formula & space group & case & theory & remark & result \\
\hline
orthorhombic NbNi$_{3}$ & Pmmn & (100) slab, 8.4 Å slab & optB86b-vdW & - & density of states within about 0.2 eV of the Fermi level 0.713 states/eV per atom \\
rock-salt scandium nitride & Fm$\bar{3}$m & (001) slab, 13.4 Å slab & PBE & - & density of states within about 0.2 eV of the Fermi level 0.015 states/eV per atom \\
orthorhombic IrNiGe$_{2}$ & Pmn2$_{1}$ & - & r2SCAN & - & density of states within about 0.2 eV of the Fermi level 0.172 states/eV per atom \\
monoclinic VSn$_{2}$S$_{3}$Se$_{3}$ & Cm & nanosheet, 1 ML & LDA & - & density of states within about 0.2 eV of the Fermi level 0.327 states/eV per atom; spin polarisation near the Fermi level 28.85 %; largest spin moment on one atom 0.417 μB \\
tetragonal SnSi$_{4}$C$_{3}$Ge$_{2}$ & I$\bar{4}$m2 & - & LDA & - & density of states within about 0.2 eV of the Fermi level 0.143 states/eV per atom \\
ScNbB2 & Pmn21 & (100) surface, 9.5 Å film & LDA & - & density of states within about 0.2 eV of the Fermi level 0.600 states/eV per atom \\
orthorhombic HfZrSiGe & Pmn2$_{1}$ & - & PBEsol & - & density of states within about 0.2 eV of the Fermi level 0.216 states/eV per atom \\
Ni2SeS & P-6m2 & (11-20) surface, 3.6 Å film & RPBE & - & density of states within about 0.2 eV of the Fermi level 1.032 states/eV per atom \\
rhombohedral TiCrC$_{2}$ & R$\bar{3}$m & (11$\bar{2}$0) slab, 7.3 Å slab & PBE & doubtful & density of states within about 0.2 eV of the Fermi level 0.564 states/eV per atom \\
gamma-TiCu & - & (001) slab, 5.8 Å slab & rev-vdW-DF2 & - & density of states within about 0.2 eV of the Fermi level 2.273 states/eV per atom \\
Ti2HfCN2 & I4/mmm & (110) surface, 4.4 Å film & r2SCAN & - & density of states within about 0.2 eV of the Fermi level 0.466 states/eV per atom \\
hexagonal ZrN (zirconium nitride) & P6$_{3}$/mmc & (10$\bar{1}$0) slab, 5.5 Å slab & LDA & - & density of states within about 0.2 eV of the Fermi level 0.459 states/eV per atom \\
monoclinic ScBN$_{2}$ & C2/m & (001) slab, 14.6 Å slab & PBE & - & density of states within about 0.2 eV of the Fermi level 0.132 states/eV per atom \\
orthorhombic Pt$_{2}$Pd$_{4}$GeSi$_{2}$ & Amm2 & - & r2SCAN & - & density of states within about 0.2 eV of the Fermi level 0.204 states/eV per atom \\
MoN & I4/mmm & (101) surface, 11.0 Å film & LDA & - & density of states within about 0.2 eV of the Fermi level 0.661 states/eV per atom \\
tetragonal CoSn$_{2}$ (cobalt distannide) & I4/mcm & (101) slab, 6.1 Å slab & r2SCAN+rVV10 & - & density of states within about 0.2 eV of the Fermi level 0.625 states/eV per atom \\
YAgIn & I4mm & - & PBE & - & density of states within about 0.2 eV of the Fermi level 0.789 states/eV per atom; mean Fermi velocity 4.119 10⁵ m/s; shear modulus (Hill average) 26.33 GPa; Young's modulus (Hill average) 69.14 GPa; elastic constant C11 79.47 GPa; elastic constant C12 46.21 GPa \\
orthorhombic VCoSi & Pnma & (010) slab, 3.6 Å slab & PBE & doubtful & density of states within about 0.2 eV of the Fermi level 0.919 states/eV per atom \\
monoclinic Ti$_{2}$W$_{3}$ & C2/m & (100) slab, 6.4 Å slab & rev-vdW-DF2 & - & density of states within about 0.2 eV of the Fermi level 1.249 states/eV per atom \\
HfTiGe2 & Amm2 & (010) surface, 3.8 Å film & LDA & - & density of states within about 0.2 eV of the Fermi level 1.141 states/eV per atom \\
orthorhombic Ta$_{2}$NbC$_{3}$ & Immm & (001) slab, 18.9 Å slab & LDA & - & density of states within about 0.2 eV of the Fermi level 0.375 states/eV per atom \\
cubic Pd (palladium) & Fm$\bar{3}$m & - & LDA+SOC & - & density of states within about 0.2 eV of the Fermi level 2.053 states/eV per atom; mean Fermi velocity 2.952 10⁵ m/s \\
tetragonal Hf$_{3}$CN$_{2}$ & I4/mmm & (110) slab, 11.4 Å slab & PBE & - & density of states within about 0.2 eV of the Fermi level 0.249 states/eV per atom \\
monoclinic ZrTiSe$_{4}$ & P2/m & nanosheet, 1 ML & LDA & doubtful & density of states within about 0.2 eV of the Fermi level 0.167 states/eV per atom \\
ScNbSe2Te2 & Pmn21 & sheet, 2 layers & optB88-vdW & doubtful & density of states within about 0.2 eV of the Fermi level 0.320 states/eV per atom \\
monoclinic NiTi & - & (010) slab, 6.0 Å slab & PBEsol & - & density of states within about 0.2 eV of the Fermi level 1.354 states/eV per atom \\
WCrSi4 & C2/m & (110) surface, 11.6 Å film & PBE & doubtful & density of states within about 0.2 eV of the Fermi level 0.520 states/eV per atom \\
orthorhombic PtSi & Pnma & (001) surface, 5.9 Å film & BLYP & - & density of states within about 0.2 eV of the Fermi level 0.546 states/eV per atom \\
Co & Fm-3m & (111) surface, 4.0 Å film & PW91 & - & density of states within about 0.2 eV of the Fermi level 0.756 states/eV per atom; spin polarisation near the Fermi level -56.77 %; largest spin moment on one atom 1.722 μB \\
trigonal Be$_{2}$GaTi$_{3}$ & P$\bar{3}$m1 & (10$\bar{1}$0) slab, 11.0 Å slab & PBE & - & density of states within about 0.2 eV of the Fermi level 1.051 states/eV per atom \\
WGeSi & I4mm & (110) surface, 9.2 Å film & PBE & - & density of states within about 0.2 eV of the Fermi level 0.585 states/eV per atom \\
tetragonal VMnP & P4/nmm & - & revPBE & doubtful & density of states within about 0.2 eV of the Fermi level 0.754 states/eV per atom; spin polarisation near the Fermi level -33.54 %; largest spin moment on one atom 1.570 μB \\